DFT results

According to DFT-PBEsol, ordered Mg0.25Zn0.75S0.25Te0.75 [Amm2] (+2% uniaxial strain parallel to [100]) has a direction-averaged hole mass m_h (harmonic mean) of 0.298 m_e, a total energy per atom referenced to zero strain of 1.717 meV/atom and an applied uniaxial stress (σ > 0 for tension) of 1.063 GPa.
According to DFT-PBEsol, BaTiV2O8 [P-3m1] (remark: doubtful) has a direction-averaged hole mass m_h (harmonic mean) of 2.161 m_e.
According to DFT-HSE06, BiAcK2S4 [P2/m] (remark: doubtful) has a direction-averaged hole mass m_h (harmonic mean) of 1.112 m_e.
According to DFT-r2SCAN, ordered Hf0.5Zr0.5O2 [Pc] has a direction-averaged hole mass m_h (harmonic mean) of 1.831 m_e.
At the r2SCAN+D3(BJ)-ATM level, C4H2N4S4 [C2/c] (at p = 4.5 GPa) (remark: doubtful) shows a direction-averaged hole mass m_h (harmonic mean) of 2.254 m_e.
According to mBJ, Sc4ZnMnSe8 [F-43m] has a direction-averaged hole mass m_h (harmonic mean) of 0.455 m_e and a maximum site-projected spin moment of 4.227 μ_B.
At the r2SCAN+D3(BJ) level, POF [P2_1] (+2.4% uniaxial strain parallel to [001]) (remark: doubtful) shows a direction-averaged hole mass m_h (harmonic mean) of 1.101 m_e.
According to DFT-PBEsol, RhBa3C3N3 [P6_3/m] (-0.8% uniaxial strain parallel to [11-20]) has a direction-averaged hole mass m_h (harmonic mean) of 1.285 m_e, a total energy per atom referenced to zero strain of 0.314 meV/atom and an applied uniaxial stress (σ > 0 for tension) of -0.448 GPa.
At the DFT-PBEsol level, Sn2RbAgO3 [R-3m] shows a direction-averaged hole mass m_h (harmonic mean) of 0.200 m_e and a median ħω of optical transitions of 3.481 eV.
According to DFT (LDA), ZnSnPb2S4 [Pm] (at p = 4 GPa) has a direction-averaged hole mass m_h (harmonic mean) of 0.445 m_e.
According to TM, Hf3SnS5Se3 [P3m1] has a direction-averaged hole mass m_h (harmonic mean) of 0.579 m_e.
At the DFT-r2SCAN level, ordered Ga0.75Al0.125In0.125As0.875Sb0.125 [Cm] shows a direction-averaged hole mass m_h (harmonic mean) of 0.137 m_e.
At the DFT-r2SCAN level, AgCd2GaS4 [Pmn21] (-3% biaxial strain in the (001) plane) shows a direction-averaged hole mass m_h (harmonic mean) of 0.505 m_e, a total energy per atom referenced to zero strain of 13.89 meV/atom and a mean in-plane stress σ_∥ (positive = tensile) of -3.026 GPa.
According to DFT-r2SCAN, LaTaN2O [Fmmm] (-0.75% biaxial strain in the (001) plane) has a direction-averaged hole mass m_h (harmonic mean) of 0.316 m_e, a total energy per atom referenced to zero strain of 2.166 meV/atom and a mean in-plane stress σ_∥ (positive = tensile) of -3.293 GPa.
At the DFT (LDA) level, C10H6Se2 [P-1] shows a direction-averaged hole mass m_h (harmonic mean) of 2.432 m_e.
At the DFT-PBEsol level, HgCoC4N4Se4 [I-4] (remark: doubtful) shows a direction-averaged hole mass m_h (harmonic mean) of 2.236 m_e.